{"compound": "O/TiN(111) (1 ML in bulk-continuation N sites, 1/3 of the O present as OH)", "system": "Xe atom (no bond to the surface) of reacted XeF2 (split into Xe (with no bond to the surface) and 2 × F (on Ti)), surface coverage 1.08 nm⁻²", "method": "r2SCAN ΔSCF on r2SCAN+rVV10 geometries", "remark": "its lab check passed, but had no case like this; an idealized termination; other products may be lower; the hole is probably overscreened in this small cell", "Fermi-referenced Xe 3d5/2 XPS binding energy calibrated to a single measured peak [eV]": 671.39}